| crystal | system | functional | remark | result |
|---|---|---|---|---|
| dissociative electron ionisation of isolated GeCl3(NH2) (products: GeCl3, NH2⁺, 2 e⁻) | - | CCSD(T)//ωB97X-D3(BJ) | not checked against measurements | thermochemical threshold energy at 0 K 14.78 eV |
| complex of one oxygen vacancy and one added nitrogen atom near the boundary between an amorphous Al2O3 film and bixbyite-phase In2O3(001) | 4.7 Å into the bixbyite In2O3 from interface 1 | DFT-r2SCAN | one site in one model; not checked against measurements | passivation reaction energy (negative if exothermic) exchanging atoms with N2 molecules (Fermi level at mid-gap of bixbyite In2O3) 2.82 eV; passivation reaction energy (negative if exothermic) from NH3, releasing 3/2 H2 (Fermi level at mid-gap of bixbyite In2O3) 3.81 eV |
| Mo (110), bare | reaction SiH2(NEt2)2 → C8H21N2Si* + H* (by C-H scission; SiH2(NEt2)2 = bis(diethylamino)silane), 1.12 nm² cell, gas at 10 Pa | transition-state theory on rev-vdW-DF2//r2SCAN+rVV10 | this method missed its lab check on sticking probabilities; crowded by its periodic images; with estimated vibrations | log10 of the net rate per site in s⁻¹, ignoring competing reactions (150 °C) 4.3; log10 of the net rate per site in s⁻¹, ignoring competing reactions (250 °C) 4.2; log10 of the net rate per site in s⁻¹, ignoring competing reactions (350 °C) 4.2; log10 of the net rate per site in s⁻¹, ignoring competing reactions (450 °C) 4.2 |
| TiN(111) with a full monolayer of O at the next-layer N lattice sites and 1/3 ML H bonded to O | HfCl4 adsorbed, 0.93 nm² cell | rev-vdW-DF2//r2SCAN+rVV10 | not checked against measurements; includes a surface proton's move | molecular adsorption energy (negative if bound) -1.13 eV |
| the reaction Ta(CH3O)2* + H* → Ta(CH3O)* + CH3OH* on Si-terminated TaSi2(10-12) | - | rev-vdW-DF2 | a lower path, on which other bonds change too, may exist | Ta-O distance in the transition state (breaking bond) 3.04 Å; O-H distance in the transition state (forming bond) 1.38 Å; magnitude of the transition state's imaginary frequency (rigid slab) 1000 cm-1; net Bader charge on the adsorbate in the transition state 0.12 e; zero-point correction to the forward barrier -0.08 eV |
| Si dangling bond (backed by two N and one O) with As in place of the Si near the interface of SiO2 on Si3N4 | 0.7 Å into the amorphous Si3N4 from interface 2 | DFT-HSE06 | one site in one model; this method missed its lab check | transition level above valence band of amorphous Si3N4 (0/-1) 2.59 eV |
| gas-phase reaction Hf(CH3O)3Cp + Si(NH2)4 → Hf(NHSi(NH2)3)(CH3O)2Cp + CH3OH | second reactant: a molecular model of an amino group; surface modeled: silicon nitride | transition-state theory with Eckart tunneling on ωB97M-V//ωB97X-D3(BJ) | not checked against measurements; another of the model's groups binds in the highest saddle, which may lie too low; overstated, as the saddle lies below the reactants | log10 of the reaction probability per collision (100 °C, high-pressure limit) -7.6; log10 of the reaction probability per collision (200 °C, high-pressure limit) -7.6; log10 of the reaction probability per collision (300 °C, high-pressure limit) -7.5; log10 of the reaction probability per collision (400 °C, high-pressure limit) -7.4 |
| H-covered 4H-SiC(000-1) with bilayer steps | reaction CH4(g) + H* → CH3* + H2(g) (exchange with a surface group; the two bonds swap partners) at a surface Si atom at a step's edge, 2.62 nm² cell | r2SCAN+rVV10 | not checked against measurements | activation barrier (from the adsorbed state) 3.54 eV; transition-state energy (relative to the separated reactants) 3.39 eV; reverse barrier (from the adsorbed products) 3.06 eV; overall barrier (largest rise from any state to a later one, desorption included) 3.54 eV |
| bare W(110) | reaction MoCl5 → MoCl4* + Cl* at a full inhibitor layer of methanethiol (bound by MeSH → CH3S* + ½ H2; 8.1 per nm²), less one molecule per cell,, 1.48 nm² cell | rev-vdW-DF2//r2SCAN+rVV10 | not checked against measurements; the adsorbed precursor is ionized, so this holds only at about one per cell; the reference layer relaxed to a lower form | activation barrier (from the adsorbed state) 1.31 eV |
| (2×2)-O/Ru(0001) (0.25 ML, hcp hollow) | intact adsorbed WF6, coverage 0.99 per nm² | r2SCAN on r2SCAN+rVV10 geometries | partly dissociated, with a bond stretched by over 18%; a bond of the surface opens | work function with the adsorbate 6.76 eV |
| Si0.5Ge0.5(100) with Si–OH and Ge–H on every dimer, alternating sides along the dimer row | surface O atom (bonded to Si, and to Mo of the adsorbate; level with the adsorbate-free surface's top heavy atom) beside the adsorbed product of the step O-H* + MoO2Cl2 → O-MoO2Cl* + HCl, coverage 0.82 per nm² | r2SCAN ΔSCF on r2SCAN+rVV10 geometries | its lab check passed, but had no case like this; one random arrangement of the alloy; the product may have lower forms; less sure, as electrons probably drifted into a level that the hole pulls down | core-level O 1s binding energy (from the vacuum level of the adsorbate-free surface, calibrated to one measured line) 536.46 eV |
| gas-phase dissociative ionization e⁻ + SiMe3(nBu) → SiMe3 + nBu⁺ (rearranged) + 2 e⁻ | - | B2GP-PLYP-D3(BJ)//ωB97X-D3(BJ) | not checked against measurements | thermochemical threshold energy at 0 K 10.78 eV |